DFT results

formula	symmetry	case	method	remark	average electron effective mass [mₑ]
monoclinic ordered W₀.₅Mo₀.₅O₃	C2/m	-	GGA-PBE	doubtful: the gap is so narrow that the bands may be inverted	0.23
monoclinic Ge₂HfN₄	Pm	-	GGA-PBE	-	0.30
CoSbS	P213	-1.6% biaxial strain in the (001) plane	GGA-PBEsol	-	4.62
M'-lutetium tantalate	-	-	LAK	-	2.07
tetragonal ordered PbS₀.₈Se₀.₂	I4̄m2	-	optB86b-vdW+U	doubtful	0.57
orthorhombic ordered Sr₀.₅Ca₀.₅CO₃	Pmc2₁	(001) in-plane biaxial strain of +2.25%, no out-of-plane cell relaxation	r²SCAN	-	0.87
monoclinic ScB₇N₈	Cm	-	DFT-LDA	doubtful	3.59
MgCd2HgTe4	Cm	-	GLLB-SC	-	0.10
tetragonal SnZrSr₂O₆	P4/m	-	PW91	-	0.42
rhombohedral Al₂YLaO₆	R32	-	r²SCAN	-	1.51
AlInGa4N6	Cm	+0.75% shear strain between [100] and [010]	GGA-PBE	-	0.16
SnSSe	-	nanosheet, in-plane ε_xx = ε_yy = +1.6%	GGA-PBE	-	0.36